Computed values

Calculations on the recoil ejection of MgF4 from the surface of initially bare MgO(100), then modified (O replaced by 2 F: 5.7 per nm²) (kick along the outward normal to the group MgF4 as a whole with ligands that it shared with its neighbours, which has 1 Mg-O and 8 F-Mg bonds to the surface and whose Mg lies 0.16 Å below the highest atom, 1.41 nm² cell at 0 K) with r2SCAN yield a length of its Mg-O bond to the surface (before the kick) of 1.97 Å, a mean length of its F-Mg bonds to the surface (before the kick) of 2.06 Å, a mean Mg-F bond length within the group (before the kick) of 1.94 Å, a total Bader charge of the group (before the kick) of -1.79 e, a Bader charge of the kicked Mg (before the kick) of 1.69 e and a mean Bader charge of the Mg bonded to it (before the kick) of 1.68 e.